We ran rev-vdW-DF2 on the reaction HCHO* → CH2* + O* on Si-terminated HfSi(210) (axes b < c < a) and found that its carbon-oxygen distance in the activated complex (bond being broken) is 2.11 Å, its ν‡ (magnitude of the imaginary frequency, fixed slab) is 317 cm^-1, its q_ads(TS), net Bader charge is -1.58 e and its ΔZPE‡ (forward) is -0.09 eV.